Computed values

- InRh2Zn (P4/mmm, #123), biaxial ε_∥ = +2%, (110) plane: PBEsol (remark: without LO-TO splitting) ω_max(Γ) 215 cm^-1
- GeO4Si (Cm, #8): HSE06 calculated band-gap energy 6.59 eV
- Se2TeZn3 (P3m1, #156): r2SCAN volume 24.7 Å³ per atom
- SiTi (P4/mmm, #123): PBEsol ⟨v_F⟩ 4.962 10⁵ m/s